Computed values

- beta-strontium orthosilicate: r²SCAN calculated energy band gap 5.40 eV
- BeTaBO₅ (space group P2₁/c): HSE06 calculated energy band gap 5.04 eV
- silicon phosphide (SiP) (space group P6₃/mmc): HSE06+D3 magnetic moment 0.00 Bohr magnetons per atom
- Lu4ZrGe2O12 (space group C2/m): HSE06 magnetic moment 0.00 Bohr magnetons per atom
- InGaTe₂ (space group R3m): HSE06 calculated energy band gap 1.07 eV
- LiAlSi₅ (space group Cmc2₁): r²SCAN volume per atom 20.0 Å³ per atom
- Au4WO5 (space group I-4), (121) surface: r2SCAN+U (remark: may be polar) E_surf 0.36 J/m²
- AgSi2P3 (space group Cc), temperature: 600, bands: hse06, carriers: electrons, doping: 19: r2SCAN's bands fitted to HSE06's (with spin-orbit coupling) band-gap energy of the bands employed, from HSE06 with spin-orbit coupling (SOC) 0.88 eV
- magnesium indium telluride (MgIn₂Te₄) (space group R3̄m): G0W0 with spin-orbit coupling calculated energy band gap 1.26 eV
- Bi₂O(SeO₄)₂ (001) surface (space group C2/m): r²SCAN valence band maximum below the vacuum level 6.91 eV
- tricobalt phosphide (Co₃P) (space group P4/nmm): r²SCAN (remark: the magnetic order is undecided) site magnetic moment (max.) 2.03 μ_B, saturation magnetisation μ_0M_s 0.52 T, magnitude of the spin polarisation of the Fermi-level density of states 25 %, magnetic energy difference ΔE = E_other − EFM (lowest-energy other order) 0.0 meV per magnetic atom
- LiHf₂ZrN₄ (space group P4/mmm): r²SCAN optical transmission window width above the lowest-energy plasmon 0.64 eV, width of the hyperbolic energy window 0.00 eV, chroma in the L*a*b* color space 24, lightness L* 39, a* (+ red, − green) -8, b* (yellowness/blueness) -23
- Ga4As3P (space group P-43m): r²SCAN mass density 5.03 g/cm3, formation energy with respect to competing phases 5 meV atom⁻¹, cohesive energy Ec 3.39 eV atom⁻¹
- ZnNiO₃ (space group R3̄), temperature: 600, bands: hse06, carriers: electrons, doping: 21: perturbation theory (r2SCAN+U) ε∞ used in AMSET 9.8
- TaO(AsO4) (space group P212121): r²SCAN εs 16.5
- Na₂GeBrCl₃ (space group Cm): r2SCAN+rVV10 pressure dependence of the mean index of refraction d⟨n⟩/dP 76.23 10⁻³ per GPa, maximum stress-optic coefficient 111.82 per TPa, largest longitudinal-mode acousto-optic figure of merit 667.79 10⁻¹⁵ s³/kg, Brillouin figure (n⁷p²/ρv)_max 5105 10⁻⁹ m² s/kg
- Ba₂AuAs (space group Cmcm): r2SCAN+rVV10 (remark: without scattering by electrons; metallic, and in good metals electrons carry most of the heat; the lattice part leaves out scattering by electrons, so may be too high) phononic thermal conductivity κph parallel to the crystallographic a axis at room temperature from the BTE at the r2SCAN level 1.87 W/mK, lattice thermal conductivity along the b axis at room temperature (BTE, r2SCAN) 0.54 W/mK, c-axis phonon thermal conductivity κph at room temperature (Boltzmann transport equation, r²SCAN meta-GGA) 2.11 W/mK, isotopically pure average lattice thermal conductivity at room temperature (r2SCAN, BTE) 1.51 W/mK, phonon thermal conductivity κph in the direction where it is highest, from the Boltzmann equation with r2SCAN at room temperature 2.11 W/mK
- rutile hafnium oxide, temperature: 300: Boltzmann equation in r2SCAN direction-averaged lattice contribution to the thermal conductivity at room temperature from Boltzmann transport theory at the r2SCAN level 26.39 W/mK, minimum over directions of the r2SCAN lattice thermal conductivity (LTC) at room temperature 22.4 W/mK, ratio of largest to smallest principal lattice thermal conductivity at room temperature from the phonon Boltzmann equation at the r²SCAN level 1.54, mean relative phonon linewidth at room temperature (BTE, r2SCAN) 1.43 %, coherence fraction κC/(κP + κC) at room temperature from r2SCAN BTE calculations 0.80 %; vs experimental value: HfO2 (phase not stated): thermal conductivity 1.73 W/(m K) (ceramic)
- YTiSi (space group P4/nmm), start: r²SCAN: G₀W₀@r2SCAN τe at 2 eV (G₀W₀) 4.5 fs, electron IMFP at 2 eV (G0W0) 1.2 nm, hot-hole lifetime at 2 eV (G0W0) 4.2 fs, inelastic scattering length of holes at 2 eV in the G0W0 approximation 0.9 nm, electron IMFP at 5 eV (G0W0) 0.4 nm
- InGa3N4 (space group P-43m): r²SCAN E_form -0.46 eV atom⁻¹
- LaTh₃C₂As₂ (space group R3̄m): PBEsol E_form -0.82 eV atom⁻¹
- alpha-zirconium (202̄1) surface (space group P6₃/mmc): r2SCAN+D4 E_surf 1.86 J/m²; vs experimental value: Zr (α (hcp), P63/mmc): mean surface energy 1.9 J/m²
- AgSi₂As₃ (space group Cmc2₁): HSEsol electronic part of the relative permittivity (εel) 12.53, frequency of the lowest Γ-point optical mode 40 cm-1, highest Γ-point phonon frequency including LO–TO splitting 435 cm-1
- Sc₇Ti₄N₁₂ (11̄0) surface (space group P1̄): PBEsol vacuum work function 3.72 eV
- Tl₅SrTiNbSe₈ (013) surface (space group P2₁2₁2): r2SCAN+rVV10 E_surf 0.33 J/m²
- Sc3Se4 (space group Pm-3m): r²SCAN E_form -1.84 eV atom⁻¹
- BiFe₂SbO₆ (space group R3): r2SCAN+U site magnetic moment (max.) 3.92 μ_B, saturation magnetisation μ_0M_s 0.00 T, magnetic energy difference ΔE = E_other − EFM (lowest-energy other order) -204 meV per magnetic atom
- wurtzite-stannite copper cadmium germanium sulfide: r²SCAN mass density 4.62 g/cm3, formation energy with respect to competing phases -4 meV atom⁻¹, cohesive energy Ec 3.59 eV atom⁻¹; vs experimental value: density 4.6 g/cm³ (orthorhombic, calculated from X-ray cell)
- Sc₃PS₃ (310) surface (space group Pm3̄m): r2SCAN+rVV10 E_surf 0.99 J/m²
- ZnB₂Se₄ (100) surface (space group I4̄): PBEsol E_surf 0.58 J/m²
- Pb₄Bi₃ (100) surface (space group I4̄3d): r2SCAN+rVV10 vacuum work function 3.93 eV
- V2Mo3O14 (space group C2): DD-r2SCANH with spin-orbit coupling calculated energy band gap 4.59 eV